Simulation summary

Task: estimate the r2SCAN+rVV10 result for the reaction Si-C + CH3OH → Si-OCH3 + H-C of one molecule with one Si-C bond in organosilicate glass (SiCOH) with 25% of its bridges as Si-CH2-Si (Si32C16O48H32 model) (at one 1.84 Å bond picked for a low product, with the attacked Si bonded to 3 O and 1 C, and the leaving C to 2 H and 2 Si at angles of 106°, 111° and 117° to the bond) (remark: this method missed its lab check on reaction energies; the glass is a bond-switching model).
Answer: ΔG_r (T = 25 °C, p_i = 1 bar for every gas) -0.78 eV, ΔG_r (T = 400 °C, p_i = 1 bar for every gas) -0.19 eV and ΔG_r (T = 900 °C, p_i = 1 bar for every gas) 0.54 eV

Task: estimate the r2SCAN on HSE06 geometries result for a Fe–C defect pair (Fe_Ga–C_O) in beta-Ga2O3 (charge +3, spin 2, on the Ga site with 6 O at a mean 2.00 Å and the O site with 3 Ga at a mean 1.87 Å, about Cs symmetry, nucleus: O with 1 C at 1.29 Å and 1 Ga at 1.96 Å, 2.71 Å from the atom with the most spin, mean of 2 alike) (remark: in a test radical the isotropic part was over 25% off the all-electron value).
Answer: ¹⁷O hyperfine coupling (A_xx + A_yy + A_zz)/3 -3.52 MHz and ¹⁷O dipolar hyperfine coupling T (A∥ = a_iso + 2T) -1.44 MHz

Task: estimate the optB88-vdW//rev-vdW-DF2 result for MoH2Cp2 adsorbed on Mo(111) (remark: the same calculation in rev-vdW-DF2 missed its lab check; an adsorbate's ring lies on the surface, and has nearly left its metal; some starts fell apart, so it may be short-lived).
Answer: adsorption energy E_ads (negative = bound) -5.02 eV and formation energy w.r.t. Mo(s) + CH4(g) + H2(g) 6.76 eV

Task: estimate the optB88-vdW//rev-vdW-DF2 result for the reaction SiH3CH3* → SiH2CH3* + H* on Si-terminated tetragonal MoSi2(112) precovered with 3.6 (Cp) per nm² (1.65 nm² cell) (remark: the same calculation in rev-vdW-DF2 missed its lab check on clean surfaces' barriers; the layer rearranges into a higher form than its reference, and a lower one may exist; the search may have missed a lower arrangement of the layer).
Answer: transition-state energy relative to the adsorbed reactant 1.15 eV, reverse activation energy relative to the separately adsorbed products 0.98 eV and apparent activation energy relative to the gas-phase reactant 0.74 eV

Q: What does harmonic transition-state theory on r2SCAN+rVV10//rev-vdW-DF2 give for CN(ads) → C(ads) + N(ads) on NiSi(111) with Ni/Si termination (remark: the same calculation in rev-vdW-DF2 missed its lab check on barriers)?
A: The 200 °C forward rate constant, log10(k/s⁻¹) is -3.4 and the 300 °C forward rate constant, log10(k/s⁻¹) is -0.5.

Task: estimate the r2SCAN with semicore states result for an O atom (bonded to 2 Ga and 1 Zn at 1.85 to 2.19 Å) in amorphous In-Ga-Zn oxide (In:Ga:Zn = 1:3:2) (defect-free, quenched sample 8) (remark: such values missed their lab check; a learned potential made the glass).
Answer: ¹⁷O quadrupole coupling constant (C_Q) -3.32 MHz

Task: estimate the HSE06 ΔSCF on r2SCAN geometries result for a Ga–Al defect pair (Ga_Zr–Al_Zr) in m-ZrO2 (charge 0, atom: Al with 6 O at 1.85 to 2.16 Å, part of the defect) (remark: such values missed their lab check, which had only other elements).
Answer: Al 2p core-level binding energy shift relative to substitutional Al on the Zr site in charge state -1 -0.34 eV

Q: What does r2SCAN on HSE06 geometries give for a F–Cl defect pair (F_O–Cl_O) in corundum (Al2O3) (charge +1, spin 1/2, about C1 symmetry, nucleus: Al with 4 O at 1.77 to 2.01 Å and 1 Cl at 2.18 Å, 2.56 Å from the atom with the most spin) (remark: this charge is never the stable one)?
A: The integrated spin magnetization in the atom's Voronoi volume is 0.236 electrons.